First-principles data

r2SCAN on HSE06 geometries gives Au on Si's site next to interstitial Mn in diamond cubic Si (Fd-3m) (charge +1, spin 3/2, about C3v symmetry, nucleus: Si with 4 Si at 2.35 to 2.37 Å, 6.08 Å from the atom with the most spin, mean of 6 alike) (remark: may be spin-contaminated; sensitive to the k-mesh) an atomic spin population (Voronoi partitioning) of -0.025 electrons.
DFT-HSE06 predicts that a vacancy–sulfur defect pair (v(Si)–S(C)) in 4H-silicon carbide (4H polytype, charge -1, spin 1/2, on the hexagonal site of C and the quasi-cubic site of Si, about C1 symmetry, nucleus: Si with 4 C at 1.84 to 1.91 Å, 1.84 Å from the atom with the most spin) has an atomic spin population (Voronoi partitioning) of 0.005 electrons, a s-projected spin magnetization within the atom's PAW sphere of -0.004 electrons, a spin-up minus spin-down p occupation in the atom's PAW sphere of -0.010 electrons and an atomic d spin population ρd (PAW sphere) of 0.011 electrons.
DFT-HSE06 gives a tin–oxygen defect pair (Sn(Ga)–O(As)) in cubic gallium arsenide (charge +1, spin 1/2, about C3v symmetry, nucleus: Ga with 4 As at 2.45 to 2.46 Å, 8.11 Å from the atom with the most spin, mean of 3 alike) (remark: this charge is never the stable one) an atomic spin population (Voronoi partitioning) of 0.005 electrons, a spin-up minus spin-down p occupation in the atom's PAW sphere of 0.003 electrons and an atomic d spin population ρd (PAW sphere) of 0.001 electrons.
r2SCAN on HSE06 geometries gives a vacancy–silicon defect pair (v(O)–Si(Zr)) in monoclinic zirconia (charge +1, spin 1/2, on the O site with 3 Zr at a mean 2.09 Å, about C1 symmetry, nucleus: Zr with 6 O at 2.04 to 2.35 Å, 3.82 Å from the atom with the most spin) (remark: this charge is never the stable one) an atomic spin population (Voronoi partitioning) of 0.322 electrons.
r2SCAN on HSE06 geometries gives a zinc–nitrogen defect pair (Zn(Sn)–N(O)) in rutile tin dioxide (P4_2/mnm) (charge 0, spin 1/2, about C1 symmetry, nucleus: Sn with 6 O at 2.00 to 2.09 Å, 4.67 Å from the atom with the most spin) an atomic spin population (Voronoi partitioning) of 0.000 electrons.
r2SCAN on HSE06 geometries gives a copper–lutetium defect pair (Cu(i)–Lu(Hf)) in monoclinic hafnium oxide (P2_1/c) (charge -1, spin 1/2, about C1 symmetry, nucleus: Hf with 7 O at 2.08 to 2.30 Å and 1 Cu at 2.59 Å, 2.59 Å from the atom with the most spin) (remark: this charge is never the stable one) an atomic spin population (Voronoi partitioning) of 0.159 electrons.
r2SCAN on HSE06 geometries predicts that a vacancy–tungsten defect pair (v(Zr)–W(Hf)) in ordered Hf0.5Zr0.5O2 (Pc) (polar orthorhombic phase, Hf and Zr in alternate (001) planes, charge -3, spin 1/2, about C1 symmetry, nucleus: Zr with 7 O at 2.03 to 2.26 Å, 3.75 Å from the atom with the most spin) has an atomic spin population (Voronoi partitioning) of 0.011 electrons.
r2SCAN on HSE06 geometries predicts that an oxygen–cadmium defect pair (O(P)–Cd(Ga)) in zinc blende gallium phosphide (F-43m) (charge -1, spin 1/2, about C3v symmetry, nucleus: Ga with 1 O at 2.05 Å and 3 P at 2.38 to 2.40 Å, with the most spin, mean of 3 alike) (remark: this charge is never the stable one; probably depends on the cell's size) has an atomic spin population (Voronoi partitioning) of 0.100 electrons.
DD-PBE0 on HSE06 geometries predicts that O on N's site next to S on N's site in wurtzite AlN (P63mc) (charge +1, spin 1/2, about C1 symmetry, nucleus: Al with 2 N at 1.86 to 1.87 Å, 1 O at 1.97 Å and 1 S at 2.28 Å, with the most spin) (remark: this charge is never the stable one) has an atomic spin population (Voronoi partitioning) of 0.307 electrons.
r2SCAN on HSE06 geometries gives Ni on Al's site in alpha-Al2O3 (R-3c) (charge 0, spin 1/2, about C1 symmetry, nucleus: Ni with 6 O at 1.87 to 2.01 Å, part of the defect and with the most spin) an atomic spin population (Voronoi partitioning) of 0.853 electrons.
DD-PBE0 on HSE06 geometries predicts that a phosphorus–aluminum defect pair (P(Si)–Al(Si)) in zircon (ZrSiO4) (charge +1, spin 1/2, about Cs symmetry, nucleus: Si with 4 O at 1.62 to 1.63 Å, 3.54 Å from the atom with the most spin, mean of 2 alike) has an atomic spin population (Voronoi partitioning) of 0.000 electrons.
r2SCAN on HSE06 geometries predicts that a nitrogen–hafnium defect pair (N(O)–Hf(La)) in hexagonal lanthanum oxide (P-3m1) (charge +1, spin 1/2, on the O site with 6 La at a mean 2.73 Å, about C1 symmetry, nucleus: La with 7 O at 2.35 to 2.85 Å, 4.83 Å from the atom with the most spin) (remark: this charge is never the stable one) has an atomic spin population (Voronoi partitioning) of 0.002 electrons.
DD-PBE0 on HSE06 geometries gives an oxygen–titanium defect pair (O(i)–Ti(Ga)) in monoclinic gallium oxide (charge 0, spin 1/2, on the Ga site with 6 O at a mean 2.00 Å, about C1 symmetry, nucleus: Ti with 7 O at 1.92 to 2.22 Å, part of the defect, 1.93 Å from the atom with the most spin) (remark: this charge is never the stable one) an atomic spin population (Voronoi partitioning) of -0.027 electrons.
DFT-HSE06 predicts that cobalt incorporated on the silicon sublattice in zinc blende Si0.5Ge0.5 (an ordered alloy, charge -1, spin 1, about Cs symmetry, nucleus: Si with 4 Ge at 2.41 to 2.42 Å, 3.9 Å from the atom with the most spin, mean of 2 alike) has an atomic spin population (Voronoi partitioning) of -0.014 electrons, a s-projected spin magnetization within the atom's PAW sphere of 0.001 electrons, a spin-up minus spin-down p occupation in the atom's PAW sphere of -0.004 electrons and an atomic d spin population ρd (PAW sphere) of -0.001 electrons.
DFT-HSE06 predicts that osmium incorporated on the silicon sublattice in beta-silicon nitride (charge -1, spin 1/2, about Cs symmetry, nucleus: Si with 4 N at 1.66 to 1.75 Å, 3.09 Å from the atom with the most spin, mean of 2 alike) has an atomic spin population (Voronoi partitioning) of 0.016 electrons, a s-projected spin magnetization within the atom's PAW sphere of 0.004 electrons, a spin-up minus spin-down p occupation in the atom's PAW sphere of 0.004 electrons and an atomic d spin population ρd (PAW sphere) of 0.005 electrons.
PBEsol on HSE06 geometries predicts that a manganese–calcium defect pair (Mn(Ga)–Ca(Ga)) in wurtzite gallium nitride (P6_3mc) (charge +1, spin 1, about Cs symmetry, nucleus: Mn with 4 N at 1.73 to 1.83 Å, part of the defect and with the most spin) has an atomic spin population (Voronoi partitioning) of 1.716 electrons.
DD-PBE0 on HSE06 geometries gives ruthenium incorporated on the titanium sublattice in rutile titanium dioxide (P4_2/mnm) (charge +1, spin 3/2, about D2h symmetry, nucleus: Ti with 6 O at 1.93 to 2.02 Å, 3.59 Å from the atom with the most spin, mean of 4 alike) an atomic spin population (Voronoi partitioning) of 0.008 electrons.